a-HfO2 with 6.7 OH/nm², reaction O-H* + SiMe3(NMe2) → O-SiMe3* + HNMe2 (first ligand exchange), periodic surface cell, 1.19 nm² by RPBE//r2SCAN+rVV10 (remark: not checked against measurements; one patch of a glass that a learned potential made) -> adsorption energy prior to reaction, negative for binding 0.28 eV, ΔE_rxn from the separated reactants to the separated products -0.37 eV, energy change from the separated reactants to the separated products, at the energetically preferred site found -0.56 eV, reaction energy excluding product desorption (separated reactants to adsorbed products) 0.07 eV, desorption energy of the gaseous product -0.44 eV
second transition state in the aqueous cleavage of the Si-O bond of Si(OSiH3)2(CH3)-OSiH3 (a cluster model of a low-k organosilicate) by HF with H3PO4, 3 further explicit waters, etchant at 1 mol/L, its parts already together, associative path; at this point: 2 H transfers by B3LYP-D4/C-PCM -> Si-O bond distance (bond to the leaving group) 1.857 angstrom, magnitude of the imaginary vibrational frequency 515 cm⁻¹